When a configurationally random alloy of Co2Fe0.25V0.75Al (space group Fm-3m) is calculated with r2SCAN, the mixing energy per atom (ΔE_mix) is 8.4 meV/atom, the interaction parameter of mixing Ω_mix is 0.179 eV per shared site, the spin magnetisation per atom is 0.69 μ_B/atom, the ρ_calc is 7.04 g/cm³ and the excess volume relative to Vegard's law is 0.1 %. We ran r2SCAN on a configurationally random alloy of Lu0.5Bi1.5Ru2O7 (space group Fd-3m) and found that its mixing energy per atom (ΔE_mix) is -0.8 meV/atom, its interaction parameter of mixing Ω_mix is -0.023 eV per shared site, its spin magnetisation per atom is 0.00 μ_B/atom, its ρ_calc is 8.70 g/cm³ and its excess volume relative to Vegard's law is 1.0 %. We ran r2SCAN on a random alloy of Sr0.25Y0.75PtSn (space group Pnma) and found that its mixing energy per atom (ΔE_mix) is 13.9 meV/atom, its interaction parameter of mixing Ω_mix is 0.222 eV per shared site, its ρ_calc is 9.92 g/cm³ and its excess volume relative to Vegard's law is -0.1 %. When a configurationally random alloy of MoS1.744O0.256 (space group R3m) is calculated with r2SCAN+rVV10, the mixing energy per atom (ΔE_mix) is 27.4 meV/atom, the interaction parameter of mixing Ω_mix is 0.367 eV per shared site, the ρ_calc is 4.94 g/cm³ and the excess volume relative to Vegard's law is 2.7 %. We ran r2SCAN on a configurationally random alloy of Sc0.75Y0.25B12 (space group Fm-3m) and found that its mixing energy per atom (ΔE_mix) is 0.6 meV/atom, its interaction parameter of mixing Ω_mix is 0.039 eV per shared site, its ρ_calc is 3.02 g/cm³ and its excess volume relative to Vegard's law is 0.0 %. When a configurationally random alloy of Fe0.5Mo0.5 (space group Im-3m) is calculated with r2SCAN, the mixing energy per atom (ΔE_mix) is 152.2 meV/atom, the interaction parameter of mixing Ω_mix is 0.609 eV per shared site, the spin magnetisation per atom is 1.19 μ_B/atom, the ρ_calc is 9.14 g/cm³ and the excess volume relative to Vegard's law is 1.2 %. We ran r2SCAN+U on a configurationally random alloy of LaTi0.5Y0.5O3 (space group Pnma) and found that its mixing energy per atom (ΔE_mix) is 30.7 meV/atom, its interaction parameter of mixing Ω_mix is 0.613 eV per shared site, its spin magnetisation per atom is 0.00 μ_B/atom, its ρ_calc is 6.07 g/cm³ and its excess volume relative to Vegard's law is 0.5 %. We ran r2SCAN+rVV10 on a configurationally random alloy of Bi0.5Sb1.5S3 (space group Pnma) and found that its mixing energy per atom (ΔE_mix) is 0.3 meV/atom, its interaction parameter of mixing Ω_mix is 0.004 eV per shared site, its ρ_calc is 5.12 g/cm³ and its excess volume relative to Vegard's law is 0.1 %. When a configurationally random alloy of SrScTbS4 (space group Pnma) is calculated with r2SCAN, the mixing energy per atom (ΔE_mix) is 10.3 meV/atom, the interaction parameter of mixing Ω_mix is 0.144 eV per shared site, the ρ_calc is 4.28 g/cm³ and the excess volume relative to Vegard's law is 0.2 %. We ran r2SCAN on a random alloy of Mo0.5V0.5B (space group Cmcm) and found that its mixing energy per atom (ΔE_mix) is -7.5 meV/atom, its interaction parameter of mixing Ω_mix is -0.060 eV per shared site, its ρ_calc is 7.24 g/cm³ and its excess volume relative to Vegard's law is 0.5 %. We ran r2SCAN on a configurationally random alloy of Nb0.75Y0.25B2 (space group P6/mmm) and found that its mixing energy per atom (ΔE_mix) is -18.5 meV/atom, its interaction parameter of mixing Ω_mix is -0.296 eV per shared site, its ρ_calc is 6.41 g/cm³ and its excess volume relative to Vegard's law is -1.1 %. When a random alloy of Cd0.1Zn0.9SnAs2 (space group I-42d) is calculated with r2SCAN+rVV10, the mixing energy per atom (ΔE_mix) is 2.5 meV/atom, the interaction parameter of mixing Ω_mix is 0.111 eV per shared site, the ρ_calc is 5.57 g/cm³ and the excess volume relative to Vegard's law is 0.0 %.